Computed values

When tetragonal KLaSn2O6 (space group P4/mmm) (+2.4% uniaxial strain parallel to [100]) is calculated with vdW-DF-cx, the electron effective mass m* is 0.16 mₑ.

We ran MGGAC on monoclinic HfPt2Se6 (space group C2/m) (remark: doubtful) and found that its electron effective mass m* is 0.70 mₑ.